Simulation summary

Calculations on orthorhombic Pd3Pt3Cu2 in Pmmm, no. 47 with r2SCAN yield a bulk modulus B0 of 211 GPa.
Calculations on hexagonal Zr2S in P63/mmc, no. 194 with r2SCAN yield a bulk modulus B0 of 125 GPa.
With r2SCAN, we obtain for triclinic CuAuF5 in P-1, no. 2 a bulk modulus B0 of 41 GPa.
With r2SCAN, we obtain for trigonal BaInAlF6 in P3m1, no. 156 a bulk modulus B0 of 49 GPa.